Calculated properties

r2SCAN+U predicts that weberite-type Ba₂U₂O₇ has an electrons per atom (filled shells, Ba 5p) of 5.9, a band centre from the valence band top (filled shells, Ba 5p) of -11.76 eV, an electrons per atom (filled shells, U 6d) of 1.6, a band centre from the valence band top (filled shells, U 6d) of -3.96 eV, an electrons per atom (filled shells, U 5f) of 2.6 and a band centre from the valence band top (filled shells, U 5f) of -1.63 eV.

r2SCAN+rVV10 predicts that Ba₂BiBr in No. 166 has an energy above hull of 50 meV/atom, a cohesive energy of 3.82 eV/atom, a density of 5.53 g/cm³ and a formation energy with spin-orbit coupling of -1.695 eV/atom.